{"formula": "GaAs", "case": "(10-10) film, about 10 Å thick, with N for the outermost As", "xc": "HSE06@PBE", "electron affinity [eV]": 4.70}
{"formula": "zirconium dioxide", "sg": "P4_2/nmc, tetragonal", "case": "(1 0 0) slab, 5.4 Å film", "observed": "ZrO2 (phase not stated): electron affinity = 2.5 eV", "xc": "PBEsol", "electron affinity [eV]": 2.18}
{"formula": "scandia", "case": "slab model of the (0001) surface, about 7 Å thick", "xc": "rSCAN", "remark": "doubtful", "electron affinity [eV]": 3.49}
{"formula": "GaInAsP", "sg": "P3m1, trigonal", "case": "(11-20) slab, 8.3 Å film", "xc": "r2SCAN+D4", "electron affinity [eV]": 3.80}